{"compound": "TlCuSe", "space_group": "Cmcm", "method": "r²SCAN+rVV10", "calculated density [g/cm³]": 7.45, "cohesive energy per atom [eV per atom]": 3.26}
{"compound": "CoK₈La", "space_group": "P3̄m1", "method": "DFT-r2SCAN", "calculated density [g/cm³]": 1.41, "formation energy with respect to competing phases [meV atom⁻¹]": 59, "cohesive energy per atom [eV per atom]": 1.50, "electronic DOS g(EF) [per eV per atom]": 0.72}